DFT results

When cubic LaNi$_{4}$Ag (space group F$\bar{4}$3m) is calculated with DFT-PBEsol (remark: doubtful), the atomic volume is 14 Å³/atom.

When orthorhombic InAsS$_{3}$ (space group Cmc2$_{1}$) is calculated with MACE-MPA-0+D3(BJ) (machine-learned potential), the atomic volume is 22 Å³/atom.